DFT results

Task: estimate the r2SCAN+rVV10 result for RhPdAs (P4/nmm).
Answer: crystal density 10.25 g cm⁻³, E_hull (compound itself excluded from the hull) 7 meV atom⁻¹, cohesive energy per atom 4.94 eV atom⁻¹ and N(EF) 0.13 per eV per atom